First-principles data

* wurtzite-type Al0.67Sc0.33N substituted with beryllium on 12.5% of the cation sites and compensating nitrogen vacancies on 4.17% of the nitrogen sites, stress-free, one quasi-random Al26Sc16Be6N46 cell, lowest unconstrained path found for polarization reversal in 48 formula units: HSE06 on r²SCAN+rVV10 geometries calculated band-gap energy (at the transition state) 2.09 eV
* gaseous In(EtCp)Me2, name: (ethylcyclopentadienyl)dimethylindium: ωB97M-V without VV10//ωB97X-D3(BJ) permanent dipole moment 1.45 D
* gaseous SiF2(NHMe), name: difluoro(methylamido)silicon: binary-encounter-Bethe (BEB) theory on Hartree-Fock orbitals with an ωB97M-V threshold (remark: not checked against measurements) electron-impact total ionization cross section (TICS) at 10 eV 0.151 Å², electron-impact total ionization cross section (TICS) at 12 eV 0.388 Å², electron-impact total ionization cross section (TICS) at 15 eV 0.902 Å², electron-impact total ionization cross section (TICS) at 20 eV 2.23 Å², electron-impact total ionization cross section (TICS) at 30 eV 5.10 Å², electron-impact total ionization cross section (TICS) at 50 eV 7.91 Å²
* clean (100) surface of TiN, N atom (bonded to 3 Si, and to Ti of the surface) of intact adsorbed trisilylamine, coverage 0.86 per nm²: RPBE ΔSCF on r²SCAN+rVV10 geometries (remark: its lab check passed, but had no case like this; at best metastable, as a reacted form is lower) N 1s BE (vs. E_F, one-point calibration to experiment) 398.98 eV, XPS chemical shift of N 1s from the substrate component 1.77 eV
* the gas-phase dissociation GeMe(OMe)3 → Ge(OMe)3 + CH3: PBE0-D3(BJ)//ωB97X-D3(BJ) (remark: not checked against measurements) bond cleavage energy at 0 K 3.33 eV
* Sn solute at the (11-21)[1-100] STGB in hcp Ru, 1.19 solute atoms per nm²: RPBE (remark: the same calculation in r2SCAN missed its lab check) segregation energy at the most stable site, relative to the most stable site in bulk Ru (negative = bound) -0.50 eV
* AlH(acac)(ads) → AlH(ads) + acac(ads) on Ir(111), acac: acetylacetonate: RPBE//rev-vdW-DF2 (remark: this method puts whole depositions too far uphill) reaction energy at infinite separation of the adsorbed species 2.36 eV
* hydrogen interstitial close to the amorphous HfO2/amorphous InGaZn4O7 interface, 1.1 Å into the amorphous InGaZn4O7 from interface 1, bonded to 1 O at charge +1, bonded to 1 Hf + 1 Zn at charge -1: HSE06 (remark: one site in one model; one charge is only metastable; the glass itself may hold the carrier; this method missed its lab check; includes rebonding) mass-weighted distortion ΔQ (+1/-1) 13.1 amu^½ Å
* interstitial O in amorphous In-Zn oxide (In:Zn = 1:2), at a site where it rests at charge 0 as a peroxide ion, with O bonded to Zn at 1.95 Å, Zn at 2.30 Å, In at 2.31 Å, and O bonded to Zn at 1.93 Å, Zn at 2.11 Å, Zn at 2.41 Å: HSE06 (remark: a learned potential made the glass; not checked against measurements, and a related check on crystals missed; a single hole may be bound too weakly; one site in one model) effective correlation energy U_eff -0.55 eV
* pair of neutral Ca and Br atoms in vacuum, lowest electronic state found, classical scattering by the repulsive part of the potential, by centre-of-mass energy: scalar-relativistic r²SCAN (remark: not checked against measurements) MTCS at 100 eV 4.22 Å², MTCS at 300 eV 2.46 Å², MTCS at 1000 eV 1.18 Å², MTCS at 3000 eV 0.578 Å²
* gas-phase protolysis Ir(C2H4)2Cp + HI → Ir(C2H4)2I + CpH: ωB97X-D3(BJ) R_Ir–C (reacting bond in reactant 1) 2.19 Å, BO_Mayer(Ir–C) of the reacting bond in reactant 1 1.98, Hirshfeld atomic charge on iridium in reactant 1 0.20 e, internuclear distance of the reacting H–I bond in the second reactant 1.61 Å, H–I Mayer bond order in the second reactant (reacting bond) 0.99
* otherwise H-covered Si(001)-2×1, reaction Si2H6(g) → SiH3* + SiH3* (dissociative adsorption) at the two atoms of one dimer (bare Ge and bare Ge), 2.36 nm² cell: RPBE//r²SCAN+rVV10 (remark: r2SCAN+rVV10 missed its lab check on barriers) activation barrier relative to the adsorbed state 0.94 eV, transition-state energy relative to the separated reactants 1.11 eV, energy barrier of the reverse step 2.44 eV, overall energy barrier (largest rise from any state to a later one) 1.11 eV
* an isolated pair of neutral Ne and Hg atoms, lowest electronic state found, the interaction energy over the bare nuclei's repulsion: scalar-relativistic r²SCAN (remark: not checked against measurements) ratio of the interatomic potential to the unscreened nuclear Coulomb repulsion at 1.2 Å 0.00459, ratio of the interatomic potential to the unscreened nuclear Coulomb repulsion at 1.3 Å 0.00325, ratio of the interatomic potential to the unscreened nuclear Coulomb repulsion at 1.4 Å 0.00231, ratio of the interatomic potential to the unscreened nuclear Coulomb repulsion at 1.5 Å 0.00164, ratio of the interatomic potential to the unscreened nuclear Coulomb repulsion at 1.6 Å 0.00118, ratio of the interatomic potential to the unscreened nuclear Coulomb repulsion at 1.8 Å 0.000614
* a-Al2O3 (7.2 OH/nm²), reaction O-H* + Mo(PhEt)2 → O-Mo(PhEt)(PhEt·H)* (Mo(PhEt)2 = bis(ethylbenzene)molybdenum) at a full inhibitor layer of aniline (bound by aniline + OH* → C6H6N* + H2O; 4.5 per nm²), 1.11 nm² cell, gas at 10 Pa: transition-state theory on rev-vdW-DF2//r²SCAN+rVV10 (remark: not checked against measurements; a structure isn't fully relaxed; a surface atom is drawn up, over an unknown barrier; crowded by its periodic images; from a constrained structure, not a true saddle; one patch of a glass that a learned potential made; the final products' energy is unknown; the slab has a lower form; with estimated vibrations) log10(r_net / s⁻¹) per site at 150 °C, competing reactions neglected -108.2, log10(r_net / s⁻¹) per site at 250 °C, competing reactions neglected -87.9, log10(r_net / s⁻¹) per site at 350 °C, competing reactions neglected -74.2
* amorphous TiO2 with 4.1 OH per nm², reaction SiMe3(NMe2) → SiMe3* + NMe2* (SiMe3(NMe2) = (dimethylamino)trimethylsilane), 1.46 nm² cell: rev-vdW-DF2//r²SCAN+rVV10 (remark: r2SCAN+rVV10 missed its lab check on barriers; one patch of a glass that a learned potential made) activation energy from the adsorbed state 0.88 eV, transition-state energy relative to the separated reactants -0.11 eV
* amorphous HfO2/amorphous In2O3 heterostructure, In atom (bonded to 5 O at 2.05 to 2.26 Å; 2.8 Å from the defect's centre; 2.4 Å into the amorphous In2O3 from the interface) at an O vacancy with added NH (charge +4; 1.3 Å into the amorphous In2O3 from the interface) in a stack: HSE06 (remark: one small model of the interface; includes a wider rearrangement of the stack; atoms move off their sites; the passivant doesn't stay bonded at the defect) indium partial atomic charge (IAO scheme, ground state) 1.25 e
* gas-phase reaction MoO2Br2 + Si(OH)(OSiH3)3 → MoO2(OH)Br + SiBr(OSiH3)3, second reactant: a molecular model of a lone silanol; surface modeled: silica: transition-state theory with Eckart tunneling on PW6B95-D3(BJ)//ωB97X-D3(BJ) (remark: not checked against measurements) log₁₀ of the rate coefficient in cm³ molecule⁻¹ s⁻¹ at 100 °C in the high-pressure limit -28.4, log₁₀ of the rate coefficient in cm³ molecule⁻¹ s⁻¹ at 200 °C in the high-pressure limit -26.0, log₁₀ of the rate coefficient in cm³ molecule⁻¹ s⁻¹ at 300 °C in the high-pressure limit -24.4, log₁₀ of the rate coefficient in cm³ molecule⁻¹ s⁻¹ at 400 °C in the high-pressure limit -23.3
* the reaction CH2C(O)CH2O* → CH2C(CH2)O* + O* on Cu(111): optB88-vdW//rev-vdW-DF2 (remark: not checked against measurements) reaction energy at infinite separation of the adsorbed species 0.29 eV
* 4H-SiC(0001) with bilayer-height steps and H termination away from the reaction site, reaction SiH2Cl* + H* → SiH2* + HCl(g) (elimination from an adsorbed fragment; the group's Cl leaves with the other site's H) at an atom of a step's edge and the lower terrace's nearest (C-SiH2Cl and Si-H), 2.62 nm² cell: HSE06-D3(BJ)//r²SCAN+rVV10 (remark: not checked against measurements; the reference surface relaxed to a lower form) E_rxn to fully separated products 1.55 eV, ΔE_r to the adsorbed product state, prior to desorption 1.34 eV, desorption energy of the gaseous product 0.21 eV
* amorphous oxide with a metal composition of In:Ga:Zn = 1:2:1, O atom (bonded to 3 In and 1 Ga; 3.33 Å from the defect) at interstitial H (charge -1; as a hydroxyl; nearest metals In at 2.6 Å, Ga at 2.6 Å, In at 2.6 Å, Ga at 2.9 Å and Ga at 3.3 Å): HSE06 on r²SCAN geometries (remark: such values missed their lab check; a learned potential made the glass; metals trap two of the electrons, and in HSE06 such forms are almost never as stable as charge +1; includes a lasting rearrangement of the glass) ¹⁷O quadrupole coupling C_Q (eQV_zz/h) 4.03 MHz
* CH3 adsorbed on Al-terminated θ-CuAl2(001): RPBE//rev-vdW-DF2 (remark: the same calculation in rev-vdW-DF2 missed its lab check on binding energies) harmonic Gibbs free energy of adsorption at 10 Pa and 200 °C -0.79 eV, harmonic Gibbs free energy of adsorption at 10 Pa and 300 °C -0.57 eV, harmonic Gibbs free energy of adsorption at 10 Pa and 400 °C -0.35 eV
* gaseous IrCl2(NH2), name: amidodichloroiridium: ωB97M-V//ωB97X-D3(BJ) iridium 5d content of the orbital vacated by vertical electron removal 69 %, chlorine 3p content of the orbital vacated by vertical electron removal 30 %, r.m.s. radius of the orbital that loses an electron on vertical ionisation 1.6 Å
* third transition state in the aqueous cleavage of the Si-Ge bond of Si(OSiH3)3-GeH3 (a cluster model of SiGe under its native oxide) by HF, 3 further explicit waters, etchant at 1 mol/L, associative path; at this point: H transfer: ωB97M-V/SMD//B3LYP-D4 IAO atomic charge at the Si centre 2.00 e, q_IAO(leaving Ge) -0.21 e
* gaseous RuH2(PF3)4: PBE0-D3(BJ) distance from the central Ru to the ligand H atom 1.634 Å, shortest Ru–P bond distance between the central atom and a ligand 2.208 Å, longest center-to-ligand Ru-P distance 2.241 Å, intrinsic atomic orbital (IAO) charge of the central Ru atom -0.14 e, atoms-in-molecules (AIM) charge of the central Ru atom 0.10 e
* amorphous Al2O3/amorphous In3GaZn2O8 heterostructure, In atom (bonded to 5 O at 2.06 to 2.33 Å; 2.2 Å from the defect's centre; 1.1 Å into the amorphous In3GaZn2O8 from the interface) at an O vacancy with added 2 H (charge +4; 0.3 Å into the amorphous In3GaZn2O8 from the interface) in a stack: r²SCAN ΔSCF on HSE06 geometries (remark: atoms' shifts narrowly missed their lab check; one small model of the interface; includes a wider rearrangement of the stack; the passivant doesn't stay bonded at the defect; a lower structure may be missing) XPS binding-energy shift of In 3d from the same atom's defect-free value 0.44 eV
* polar orthorhombic (Pca21) ZrO2 with Y on 6.25% of the cation sites and compensating vacancies on 1.56% of the O sites, (111) film at 0% biaxial strain, one quasi-random Zr30Y2O63 cell, uniform polarization reversal with oxygen crossing the cation planes, through Pbcm: r2SCAN (remark: the same calculation in r2SCAN+rVV10 missed its lab check; real films switch at far lower fields) E_c (intrinsic, max. path slope, forward) 16.3 MV/cm, intrinsic switching field from the maximum slope of the energy path, backward 15.3 MV/cm
* the reaction AlH(CH3)2Cl* → AlH(CH3)Cl* + CH3* on Al/Ir-terminated IrAl(110): harmonic transition-state theory on r²SCAN+rVV10//rev-vdW-DF2 (remark: the same calculation in rev-vdW-DF2 missed its lab check on barriers; a bond is so stretched that an adsorbate may be little more than its pieces; the barrier may be far too high, as the path may not begin at the reactant's lowest pose; no saddle, as the path falls straight to the products) lg(k_fwd/s⁻¹) at 200 °C 12.1, lg(k_fwd/s⁻¹) at 300 °C 12.3, lg(k_fwd/s⁻¹) at 400 °C 12.4, base-10 logarithm of the per-site reverse rate constant in s⁻¹ at 300 °C and unit coverages 8.2
* SiH4* + F* → SiH3* + HF* on Mo(110) (7.1 F/nm² precoverage), 1.12 nm² cell: r²SCAN+rVV10//rev-vdW-DF2 (remark: the same calculation in rev-vdW-DF2 missed its lab check on clean surfaces' barriers; the layer rearranges into a higher form than its reference, and a lower one may exist; an adsorbed state may be short-lived; it may split as it lands; only an estimate, as no saddle converged) activation barrier from reactants adsorbed at infinite separation 1.64 eV
* aqueous half-reaction [Ru(HO2)2(H2O)4]²⁺ + e⁻ ⇌ [Ru(HO2)2(H2O)4]⁺, ligand, in any protonation state: peroxide: PBE0-D3(BJ)/SMD//B3LYP-D4 with no outer waters and a literature proton hydration energy (remark: the same calculation in ωB97M-V/SMD missed its lab check; the method's mean absolute error on like measurements is 0.38 V) E°_red (vs. SHE) 1.13 V
* amorphous oxide with a metal composition of In:Ga:Zn = 4:2:3, Ga atom (bonded to 5 O; 3.96 Å from the defect) at an O vacancy holding one H (charge -1; as H on metal; the missing O was bonded to 3 In; nearest metals In at 1.7 Å, In at 2.1 Å, In at 2.3 Å, Ga at 3.0 Å and Zn at 3.1 Å): HSE06 on r²SCAN geometries (remark: such values missed their lab check; a learned potential made the glass; it may ionize in a larger cell; metals trap two of the electrons, and in HSE06 such forms are almost never as stable as charge +1) nuclear quadrupole coupling constant C_Q of ⁷¹Ga 11.4 MHz
* gas-phase reaction SiClI3 → SiClI2 + I: ωB97M(2)//PBE0-D3(BJ) molar enthalpy of reaction at 298 K 284.3 kJ mol⁻¹
* amorphous oxide with a metal composition of In:Ga:Zn = 5:1:3, O atom (bonded to 2 In and 2 Zn; 3.25 Å from the defect) at an O vacancy (charge 0; the missing O was bonded to 2 In, 1 Ga and 1 Zn; nearest metals Ga at 1.8 Å, In at 2.1 Å, In at 2.1 Å, Zn at 2.5 Å and Ga at 3.5 Å): r2SCAN (remark: such values missed their lab check; a learned potential made the glass) ¹⁷O quadrupole coupling C_Q (eQV_zz/h) 1.87 MHz, asymmetry η_Q of the quadrupole coupling tensor 0.12